According to LAK on r2SCAN geometries, an O atom (bonded to 2 In, 1 Ga and 1 Zn at 1.92 to 2.28 Å) in amorphous multicomponent oxide with In, Ga and Zn cations in a mole ratio of 2:2:1 (defect-free, quenched sample 1) (remark: such values missed their lab check; a learned potential made the glass) has a quadrupole coupling C_Q of ¹⁷O of 3.59 MHz.

At the HSE06 on r2SCAN geometries level, an O atom (bonded to 3 In and 1 Ga at 2.11 to 2.25 Å) in amorphous InGaZnO4 (defect-free, quenched sample 3) (remark: such values missed their lab check; a learned potential made the glass) shows a quadrupole coupling C_Q of ¹⁷O of -2.43 MHz.

At the r2SCAN with semicore states level, an O atom (bonded to 2 In and 1 Ga at 1.86 to 2.22 Å) in amorphous multicomponent oxide with In, Ga and Zn cations in a mole ratio of 3:1:2 (defect-free, quenched sample 2) (remark: such values missed their lab check; a learned potential made the glass) shows a quadrupole coupling C_Q of ¹⁷O of 4.50 MHz.

According to HSE06 on r2SCAN geometries, an O atom (bonded to 3 In; 3.66 Å from the defect) at interstitial H (charge -1; as a hydroxyl; nearest metals In at 2.5 Å, In at 2.6 Å, In at 2.8 Å, In at 2.8 Å and Zn at 3.4 Å) in amorphous multicomponent oxide with In, Ga and Zn cations in a mole ratio of 10:1:1 (remark: such values missed their lab check; a learned potential made the glass; it may ionize in a larger cell; metals trap two of the electrons, and in HSE06 such forms are almost never as stable as charge +1) has a quadrupole coupling C_Q of ¹⁷O of 5.02 MHz.

At the r2SCAN with semicore states level, an O atom (bonded to 1 Ga and 2 Zn at 1.82 to 1.92 Å) in amorphous gallium-zinc oxide (1:2 Ga:Zn) (defect-free, quenched sample 2) (remark: such values missed their lab check; a learned potential made the glass; the sign means little, as η is near 1) shows a quadrupole coupling C_Q of ¹⁷O of 5.55 MHz.

At the LAK on r2SCAN geometries level, an O atom (bonded to 1 Ga and 3 Zn; 3.57 Å from the defect) at an O vacancy holding one H (charge +1; as H on metal; the missing O was bonded to 1 In and 2 Zn; nearest metals Zn at 1.9 Å, In at 2.1 Å, Zn at 2.4 Å, Zn at 3.0 Å and Zn at 3.0 Å) in amorphous multicomponent oxide with In, Ga and Zn cations in a mole ratio of 1:3:6 (remark: such values missed their lab check; a learned potential made the glass) shows a quadrupole coupling C_Q of ¹⁷O of -2.04 MHz.

At the r2SCAN level, an O atom (bonded to 1 In, 1 Ga and 2 Zn at 1.87 to 2.17 Å) in amorphous multicomponent oxide with In, Ga and Zn cations in a mole ratio of 2:1:1 (defect-free, quenched sample 1) (remark: such values missed their lab check; a learned potential made the glass) shows a quadrupole coupling C_Q of ¹⁷O of 3.15 MHz and a field-gradient asymmetry η of 0.83.

At the HSE06 on r2SCAN geometries level, an O atom (bonded to 2 In and 1 Ga at 1.87 to 2.39 Å) in amorphous multicomponent oxide with In, Ga and Zn cations in a mole ratio of 4:2:3 (defect-free, quenched sample 4) (remark: such values missed their lab check; a learned potential made the glass; the sign means little, as η is near 1) shows a quadrupole coupling C_Q of ¹⁷O of 3.37 MHz.

According to r2SCAN, an O atom (bonded to 2 In and 2 Zn; to 3 In and 1 Zn without the defect; 2.25 Å from the defect) at an O vacancy holding two H (charge 0; as two H on metals; the missing O was bonded to 2 In and 1 Zn; nearest metals Zn at 1.9 Å, In at 2.0 Å, In at 2.1 Å, In at 3.1 Å and In at 3.4 Å) in amorphous indium-zinc oxide (1:1 In:Zn) (remark: such values missed their lab check; a learned potential made the glass; includes a lasting rearrangement of the glass) has a quadrupole coupling C_Q of ¹⁷O of 2.78 MHz and a field-gradient asymmetry η of 0.48.

At the r2SCAN level, an O atom (bonded to 1 In and 3 Zn; 2.61 Å from the defect) at an O vacancy holding two H (charge +2; as one H on metal and a hydroxyl; the missing O was bonded to 1 In and 3 Zn; nearest metals Zn at 1.9 Å, Zn at 2.2 Å, In at 2.3 Å, Zn at 2.8 Å and Zn at 3.1 Å) in amorphous indium-zinc oxide (1:5 In:Zn) (remark: such values missed their lab check; a learned potential made the glass; the sign means little, as η is near 1) shows a quadrupole coupling C_Q of ¹⁷O of -1.36 MHz and a field-gradient asymmetry η of 0.92.

According to LAK on r2SCAN geometries, an O atom (bonded to 3 Ga; 3.94 Å from the defect) at interstitial H (charge +1; as a hydroxyl; nearest metals Ga at 2.5 Å, Ga at 2.5 Å, Zn at 2.6 Å, Zn at 2.9 Å and Ga at 3.1 Å) in amorphous gallium-zinc oxide (5:1 Ga:Zn) (remark: such values missed their lab check; a learned potential made the glass) has a quadrupole coupling C_Q of ¹⁷O of 5.63 MHz.